Task: estimate the DFT (PBE) result for the Si3GeSn2(11-20) surface (space group P3m1) (6.3 Å thick hydrogen-passivated film).
Answer: ionisation energy 4.8 eV

Q: What does DFT (PBE) give for the rock salt magnesium sulfide(001) surface (space group Fm-3m) (7.8 Å thin film)?
A: The ionisation energy is 5.6 eV.

Q: What does DFT (PBEsol) give for the (001) surface of Ba2SnO4 (space group I4/mmm) (20.2 Å film)?
A: The ionisation energy is 3.8 eV.

Task: estimate the hybrid DFT (HSE06) result for a 2D form of Al5InTe3Se3 (remark: doubtful).
Answer: ionisation energy 6.1 eV

Task: estimate the PBE+D3(BJ) result for a sheet of SnSSe (space group C2/m) (1 layer).
Answer: ionisation energy 6.1 eV

Q: What does DFT (PBEsol) give for a 2D form of MoTeSe (remark: doubtful)?
A: The ionisation energy is 5.2 eV.

Task: estimate the DFT (LDA) result for the Na4ZrCO6(100) surface (space group C2) (9.3 Å thin film).
Answer: ionisation energy 4.7 eV

Task: estimate the r2SCAN+rVV10 result for the (010) surface of CoP2 (space group P21/c) (5.5 Å film).
Answer: ionisation energy 5.4 eV

Task: estimate the DFT (PBEsol) result for a 2D form of Sc2Te3 (scandium(III) telluride).
Answer: ionisation energy 5.2 eV

Q: What does PBE+D3(BJ) give for a 2D form of HfSSe (space group P3m1) (number of layers: 2)?
A: The ionisation energy is 5.7 eV.

Q: What does revPBE give for a sheet of Sb2SSeTe (remark: doubtful)?
A: The ionisation energy is 5.0 eV.

Task: estimate the HSE06@PBE result for the (100) surface plane of Ta2O5 (tantalum pentoxide) (space group Pmmn) (5.8 Å thin film).
Answer: ionisation energy 7.3 eV

Task: estimate the DFT (LDA) result for the Ga5PAs4(11-20) surface (space group R3m) (8.1 Å thin film).
Answer: ionisation energy 5.2 eV

Task: estimate the PBEsol+D3 result for the GaAlP2(100) surface (space group P-4m2) (13.6 Å thin film).
Answer: ionisation energy 5.5 eV

In the lab, MgO (Fm-3m) shows an ionisation energy of 9.1 eV (UPS).
Q: What does PBE+D3(BJ) give for the (110) surface of MgO (space group Fm-3m) (16.5 Å film)?
A: The ionisation energy is 4.7 eV.

Q: What does HSEsol give for the β-TaNO(001) surface (7.6 Å thin film)?
A: The ionisation energy is 7.7 eV.

Q: What does DFT (LDA) give for the 2H delafossite copper indium oxide(11-20) surface (4.9 Å thin film)?
A: The ionisation energy is 4.9 eV.

Q: What does DFT (PBEsol) give for the NaLaTe2(10-10) surface (space group R-3m) (6.6 Å thin film)?
A: The ionisation energy is 4.3 eV.

Q: What does HSEsol give for a 2D form of GePtS2Se2 (space group P2/m) (number of layers: 2)?
A: The ionisation energy is 6.3 eV.

Task: estimate the HSE06@PBE result for the InAlPAs(11-20) surface (space group R3m) (6.1 Å thin film).
Answer: ionisation energy 5.6 eV

Task: estimate the vdW-DF-cx result for the (010) surface plane of Na2SeO4 (sodium selenate) (space group Fddd) (10.4 Å thin film).
Answer: ionisation energy 7.0 eV

Q: What does PBE+D3 give for the ZnSnCTe(11-20) surface (space group R3m) (7.6 Å thin film)?
A: The ionisation energy is 4.8 eV.

Task: estimate the PW91 result for a sheet of MoPBr (remark: doubtful).
Answer: ionisation energy 3.5 eV

Q: What does HSE03 give for the gamma-tellurium dioxide(010) surface (space group P212121) (5.1 Å thin film)?
A: The ionisation energy is 6.6 eV.